DFT results

crystal, space group, system, theory, remark, surface energy γ [J/m^2]
monoclinic CdSb₂S₄, C2/m, (102̄) surface, DFT-r2SCAN, -, 0.19
β-Tb, -, (310) surface, DFT-r2SCAN, perhaps lowered by a distortion, 0.88
cubic Ti₃ZnO, Pm3̄m, (211) surface, DFT-r2SCAN, -, 1.86
stannite Cu₂ZnGeTe₄, -, (001) surface, DFT-r2SCAN, -, 0.38
orthorhombic Th₅Ge₄Se, Immm, (010) surface, DFT-r2SCAN, -, 0.90
orthorhombic Sr₂Ge, -, (001) surface, DFT-r2SCAN, -, 0.57
cubic NbSn, P2₁3, (201) surface, DFT-r2SCAN, -, 1.39
Ca3SbBO3, P63/mmc, (11-24) surface, r2SCAN+rVV10, -, 1.08
InSbF6, R-3, (14-50) surface, r2SCAN+rVV10, -, 0.22
orthorhombic Zr₂S, Pnnm, (210) surface, DFT-r2SCAN, -, 1.51
CsLaNb2O7, P4/mmm, (001) surface, r2SCAN+rVV10, -, 0.41
SrLaTa2O3N3, Cm, (010) surface, DFT-r2SCAN, -, 1.52
stannite Cu₂CdSiTe₄, -, (001) surface, r2SCAN+rVV10, may be polar, 1.00
orthorhombic ScRhGa₃, Pnma, (212) surface, DFT-r2SCAN, -, 1.26
orthorhombic MgZn₂BeO₄, Pmn2₁, (230) surface, DFT-r2SCAN, -, 1.29
Fe2Pd5, C2/c, (010) surface, DFT-r2SCAN, -, 1.58
Ti3PtC2, P63/mmc, (10-11) surface, DFT-r2SCAN, -, 2.13
orthorhombic HfGeTe₃, Pnma, (001) surface, r2SCAN+rVV10, -, 0.16
hexagonal SrTl₂, P6₃/mmc, (101̄2) surface, r2SCAN+rVV10, -, 0.66
hexagonal Sc₄SbS₃, P6₃/mmc, (101̄6) surface, r2SCAN+rVV10, -, 1.12
NaCuZrS3, Cmcm, (011) surface, DFT-r2SCAN, -, 0.45
orthorhombic HoPt₄, Imma, (001) surface, DFT-r2SCAN, -, 1.91
cubic ordered ZnTe₀.₇₅S₀.₂₅, P4̄3m, (100) surface, DFT-r2SCAN, -, 0.45
monoclinic K₆Co₂O₇, P2₁/c, (110) surface, r2SCAN+U, may be polar, 0.43